SrCoSb2S5 in P21, #4 was studied in DFT-r2SCAN, where its largest atom-resolved magnetic moment equals 2.33 Bohr magnetons, its saturation magnetic polarisation J_s equals 0.00 T and its energy of the lowest non-ferromagnetic order relative to the ferromagnetic state equals -39 meV per magnetic atom.
La2Fe5Ir12 in R-3m, #166 was studied in DFT-r2SCAN (remark: the magnetic order is undecided), where its largest atom-resolved magnetic moment equals 3.22 Bohr magnetons, its saturation magnetic polarisation J_s equals 0.20 T, its absolute DOS spin polarization at E_F equals 0.00 % and its energy of the lowest non-ferromagnetic order relative to the ferromagnetic state equals -30 meV per magnetic atom.
Sr2MgIn2N4 in C2/m, #12 was studied in DFT-r2SCAN, where its largest atom-resolved magnetic moment equals 0.30 Bohr magnetons, its saturation magnetic polarisation J_s equals 0.00 T, its absolute DOS spin polarization at E_F equals 0.00 % and its energy of the lowest non-ferromagnetic order relative to the ferromagnetic state equals -32 meV per magnetic atom.
ZrCoPd2 in Pbcm, #57 was studied in DFT-r2SCAN, where its largest atom-resolved magnetic moment equals 1.82 Bohr magnetons, its saturation magnetic polarisation J_s equals 0.00 T, its absolute DOS spin polarization at E_F equals 0.00 % and its energy of the lowest non-ferromagnetic order relative to the ferromagnetic state equals -10 meV per magnetic atom.
Within r2SCAN+U, Mg2VO3 in Pmma, #51 is found to have a largest atom-resolved magnetic moment of 2.16 Bohr magnetons, a saturation magnetic polarisation J_s of 0.00 T and an energy of the lowest non-ferromagnetic order relative to the ferromagnetic state of -307 meV per magnetic atom.
NbFeB2 in Pnma, #62 was studied in DFT-r2SCAN, where its largest atom-resolved magnetic moment equals 2.15 Bohr magnetons, its saturation magnetic polarisation J_s equals 0.00 T, its absolute DOS spin polarization at E_F equals 0.00 % and its energy of the lowest non-ferromagnetic order relative to the ferromagnetic state equals -103 meV per magnetic atom.
Within r2SCAN+U, PrCuO3 in Imma, #74 (remark: 4f moments left out) is found to have a largest atom-resolved magnetic moment of 0.80 Bohr magnetons, a saturation magnetic polarisation J_s of 0.00 T and an energy of the lowest non-ferromagnetic order relative to the ferromagnetic state of -195 meV per magnetic atom.
Within DFT-PBEsol, V3CoNi2Si3 in Amm2, #38 is found to have a largest atom-resolved magnetic moment of 0.58 Bohr magnetons, a saturation magnetic polarisation J_s of 0.00 T, an absolute DOS spin polarization at E_F of 0.00 % and an energy of the lowest non-ferromagnetic order relative to the ferromagnetic state of -12 meV per magnetic atom.
Mn3Fe2Pt3 in R-3m, #166 was studied in DFT-r2SCAN (remark: the magnetic order is undecided), where its largest atom-resolved magnetic moment equals 3.84 Bohr magnetons, its saturation magnetic polarisation J_s equals 0.00 T, its absolute DOS spin polarization at E_F equals 0.00 % and its energy of the lowest non-ferromagnetic order relative to the ferromagnetic state equals -41 meV per magnetic atom.
Within DFT-r2SCAN, MnGaSi in Imma, #74 is found to have a largest atom-resolved magnetic moment of 2.32 Bohr magnetons, a saturation magnetic polarisation J_s of 0.00 T, an absolute DOS spin polarization at E_F of 0.00 % and an energy of the lowest non-ferromagnetic order relative to the ferromagnetic state of -99 meV per magnetic atom.
Within DFT-r2SCAN, MgMo3O6 in Cm is found to have a largest atom-resolved magnetic moment of 0.39 Bohr magnetons, a saturation magnetic polarisation J_s of 0.00 T and an energy of the lowest non-ferromagnetic order relative to the ferromagnetic state of -9 meV per magnetic atom.
Co2HfSnO6 in P3, #143 was studied in r2SCAN+U+rVV10, where its largest atom-resolved magnetic moment equals 2.57 Bohr magnetons, its saturation magnetic polarisation J_s equals 0.00 T and its energy of the lowest non-ferromagnetic order relative to the ferromagnetic state equals -16 meV per magnetic atom.